{"compound": "MgAlGaO4", "space_group": "Cm", "method": "HSE", "remark": "doubtful: it includes the strain energy of another functional's geometry", "formation energy referenced to the R3m phases of MgAl2O4 and MgGa2O4 [meV atom⁻¹]": -14.26}